Calculated properties

We ran r2SCAN + spin-orbit coupling on Fe9 Hf2 La1 (space group R-3m, rhombohedral) and found that its μ_orb of La (spins ∥ c) is -0.004 μB, its μ_orb of Hf (spins ∥ c) is -0.061 μB, its orbital contribution to the La magnetic moment with spins oriented along the a axis is -0.014 μB and its orbital contribution to the Hf magnetic moment with spins oriented along the a axis is -0.053 μB. We ran r2SCAN with HSE06 band edges on interstitial Be in Zn3BeO4 (space group Pmn21) (in the growth that favours it most) (remark: further charges may be stable) and found that its charge-state +1 formation energy (E_F at the VB maximum) is 0.96 eV. When Ni1 Pt4 Rh3 (space group I4/mmm, tetragonal) is calculated with r2SCAN + spin-orbit coupling, the μ_orb of Ni (spins ∥ c) is 0.047 μB, the μ_orb of Pt (spins ∥ c) is 0.069 μB, the Ni orbital moment for magnetization along [110] is 0.024 μB and the Pt orbital moment for magnetization along [110] is 0.073 μB. When fluorine on the sulfur site in F1 Hf1 K1 S2 (space group P2₁/m, monoclinic) (Wyckoff 2e, fractional coordinates (0.66, 0.25, 0.37), defect formation energy minimized over allowed chemical potentials) is calculated with r2SCAN with HSE06 band edges (remark: further charges may be stable), the charge-state 0 formation energy (E_F at the VB maximum) is 1.00 eV.